Computed values

Task: estimate the optB88-vdW//rev-vdW-DF2 result for the reaction CoCl2* → CoCl* + Cl* on Co/Si-terminated CoSi(100) (remark: the same calculation in rev-vdW-DF2 missed its lab check).
Answer: activation barrier from the adsorbed reactant 0.64 eV and energy of the transition state relative to the gas-phase reactant -3.22 eV

Q: What does ωB97M-V/C-PCM//B3LYP-D4 give for the aqueous cleavage of the Si-N bond of Si(NH2)3-N(SiH3)2 (a cluster model of silicon nitride) by water (helped by H2SO4) (3 further explicit waters, etchant at 1 mol/L, its parts already together, associative path) (remark: this method missed its lab check; probably overstates the barrier, as another protonated group would leave first; ωB97M-V's Si-N barriers are far below those from measured etch rates)?
A: The Gibbs energy barrier at 25 °C (largest rise from the reactants or any minimum reached first, even off the path) is 98.5 kJ/mol and the log10 of the Eyring rate per bond in s⁻¹ (25 °C, 1 mol/L of preassociated etchant) is -4.5.

Task: estimate the DFT (r2SCAN) result for an O atom (bonded to 1 In, 1 Ga and 2 Zn; 2.49 Å from the defect) at interstitial H (charge +1; as a hydroxyl; nearest metals Ga at 2.4 Å, Zn at 2.4 Å, Zn at 2.6 Å, Zn at 2.9 Å and Zn at 3.2 Å) in a-InGaZnO4 obtained at a quenching rate of 270 K ps⁻¹ (remark: not checked against measurements; a learned potential made the glass; without the cell's charged background, about 0.2 eV higher per unit of positive charge; with the core hole its sign may differ).
Answer: initial-state O 1s binding-energy shift (relative to its element's mean in the defect-free film) 0.08 eV and initial-state O 1s binding-energy shift (relative to the same atom without the defect) 0.03 eV

Task: estimate the transition-state theory on optB88-vdW//r²SCAN+rVV10 result for the reaction O-H* + Si3H8 → O-SiH2(SiH3)* + SiH4 on amorphous Al2O3 surface bearing 7.2 OH groups per nm² (at a gas pressure of 10 Pa, in a 1.11 nm² simulation cell) (remark: r2SCAN+rVV10 missed its lab check on sticking probabilities; a higher saddle may lie on the way; includes a surface proton's move; one patch of a glass that a learned potential made; other bonds change too; the slab has a lower form; with estimated vibrations).
Answer: log10 of the net rate per site in s⁻¹, ignoring competing reactions (150 °C) -4.4, log10 of the net rate per site in s⁻¹, ignoring competing reactions (250 °C) -3.8, log10 of the net rate per site in s⁻¹, ignoring competing reactions (350 °C) -3.4 and log10 of the net rate per site in s⁻¹, ignoring competing reactions (450 °C) -3.1

Task: estimate the transition-state theory on HSE06-D3(BJ)//r²SCAN+rVV10 result for the etch step (*Si)2(*SiF)SiF + HF(g) → (*Si)(*SiF)SiF2 + *SiH (HF breaking the Si-Si back bond; doped with As; As in place of a subsurface Si, two bonds from the site) on Si(100)-(2×1), with one F on each dimer atom (1.18 nm² cell) (remark: r2SCAN+rVV10 missed its lab check on barriers; a state is metallic, and so sensitive to the k-mesh; for very heavy doping, and the dopant's effect is uncertain by about 0.1 eV; its electronic state is in doubt).
Answer: log10 of the rate of crossing the barrier in s⁻¹ (from the gas at 1 Torr, per free site, 25 °C) -19.8, log10 of the rate of crossing the barrier in s⁻¹ (from the gas at 1 Torr, per free site, 250 °C) -10.0, log10 of the rate of crossing the barrier in s⁻¹ (from the gas at 1 Torr, per free site, 600 °C) -4.6, log10 of the rate constant of crossing the barrier in s⁻¹ (from the adsorbed state, 25 °C) -15.7, log10 of the rate constant of crossing the barrier in s⁻¹ (from the adsorbed state, 250 °C) -3.7 and log10 of the rate constant of crossing the barrier in s⁻¹ (from the adsorbed state, 600 °C) 2.7

Q: What does rev-vdW-DF2 on r²SCAN+rVV10 geometries give for Rh adatom on free-standing graphene with a F-passivated six-atom pore (one ring missing), one F on each of the 6 rim atoms (remark: the same calculation in r2SCAN+rVV10 missed its lab check; a lower state that displaces an atom of the sheet isn't counted)?
A: The binding energy (at its deepest site, against the free atom, positive if bound) is 2.13 eV and the energy relative to an adatom on the pristine sheet (at its deepest site) is -0.36 eV.

Task: estimate the DFT (LDA) result for wz-AlN:B,Y with 12.5% B and 12.5% Y as percentages of all cation sites (unstressed, one Al36B6Y6N48 SQS, uniform polarity inversion across the flat-layer hexagonal state) (remark: not checked against measurements).
Answer: switching barrier 259.5 meV per formula unit and energy of the reversed state relative to the start, with the dopants left in place -11.9 meV per formula unit

Task: estimate the optB88-vdW//rev-vdW-DF2 result for the reaction Sc(CH3NC(CH3)NCH2)(Me-amd)* → Sc(Me-amd)* + CH3NC(CH3)NCH2* on Al/Sc-terminated Al3Sc(111) (Me-amd: N,N'-dimethylacetamidinate) (remark: this method puts whole depositions too far uphill).
Answer: reaction energy (each species adsorbed separately) 0.55 eV

Q: What does r²SCAN with HSE06 band edges give for interstitial Cr in HfO2 (space group Pca21) (remark: a lower state may be missing; a charge may not be stable)?
A: The zero phonon line (hole capture at charge +2) is 3.67 eV, the relaxation energy (hole capture at charge +2) is 1.12 eV, the mean phonon energy (hole capture at charge +2) is 58 meV, the classical barrier to nonradiative capture (hole capture at charge +2) is 1.44 eV and the emission width at 300 K (hole capture at charge +2) is 0.67 eV.

Task: estimate the r²SCAN-D4//ωB97X-D3(BJ) result for gaseous AlCl3(AsH3) (name: (arsine)trichloroaluminium) (remark: not checked against measurements; DFT may falsely share the charge between the ion's pieces).
Answer: adiabatic ionization energy (the cation is in loosely held pieces) 9.65 eV

Task: estimate the B2GP-PLYP-D3(BJ)//ωB97X-D3(BJ) result for the gas-phase ion-pair formation e⁻ + Ti(MeCp)Cl3 → TiCl3⁻ + MeCp⁺ + e⁻ (remark: not checked against measurements; a ground state's spin is unsure).
Answer: thermochemical threshold energy at 0 K 9.45 eV

Task: estimate the PBEsol on r²SCAN geometries result for the coherent twin interface on the (111) plane in C (space group Fd-3m) (biaxially compressed by 2% in the plane) (remark: not checked against measurements).
Answer: fault energy 37.0 mJ/m²

Task: estimate the DFT (PBEsol) result for Si on the Sc site at the coincidence interface between Al3Sc(111) and N-terminated TaN(0001) in the WC structure (area per solute 0.87 nm², supercell with 1:4 surface cells, rotation angle 0°, in-plane strains in TaN of -1.6% and -1.6%) (remark: not checked against measurements; an idealized interface, with no sites tried inside the TaN).
Answer: segregation energy from a substitutional site in bulk Al3Sc (negative if bound) (most stable site) -0.65 eV

Task: estimate the PBEsol + transition-state theory with r²SCAN vibrations result for Hf2Si (space group I4/mcm) (stoichiometric crystal) (remark: the same calculation in r2SCAN missed its lab check on diffusion in compounds; a lower path may exist).
Answer: Arrhenius activation energy at 300 °C of the net-transport (not tracer) diffusivity of Hf (in the basal plane) 5.83 eV, log10 of the net-transport (not tracer) diffusivity of Hf in cm²/s at 100 °C (in the basal plane) -79.0, log10 of the net-transport (not tracer) diffusivity of Hf in cm²/s at 300 °C (in the basal plane) -51.5 and log10 of the net-transport (not tracer) diffusivity of Hf in cm²/s at 400 °C (in the basal plane) -43.9

Q: What does transition-state theory on ωB97M-V//r²SCAN+rVV10 give for the reaction N-H* + SiMe3(NMe2) → N-SiMe3* + HNMe2 (SiMe3(NMe2) = (dimethylamino)trimethylsilane) on β-Si3N4(0001) with 6.0 Si-H/nm² and 6.0 NH/nm² (at a gas pressure of 10 Pa, in a 1.50 nm² simulation cell) (remark: r2SCAN+rVV10 missed its lab check on sticking probabilities)?
A: The log10 of the net rate per site in s⁻¹, ignoring competing reactions (150 °C) is -23.1, the log10 of the net rate per site in s⁻¹, ignoring competing reactions (250 °C) is -19.7, the log10 of the net rate per site in s⁻¹, ignoring competing reactions (350 °C) is -17.3 and the log10 of the net rate per site in s⁻¹, ignoring competing reactions (450 °C) is -15.5.

Q: What does PBE0-D3(BJ)/SMD//B3LYP-D4 with no outer waters and a literature proton hydration energy give for the aqueous equilibrium [Ce(C5H7O2)(H2O)7]²⁺ ⇌ [Ce(C5H7O2)(OH)(H2O)5]⁺ + H2O + H⁺ (ligand, in any protonation state: acetylacetonate) (remark: the same calculation in ωB97M-V/SMD missed its lab check; the method's mean absolute error on like measurements is 4.1 log units)?
A: The pKa at 25 °C is 12.2.